4H-SiC crystal grown at 1750 °C (anion share 0.8) with Al incorporated at 10^20.5 cm⁻³ by VASP (PBEsol) -> log10 of the hole concentration in cm⁻³ 20.50, log10 of the solubility limit in cm⁻³ 20.26, supersaturation expressed as a chemical potential difference 0.217 eV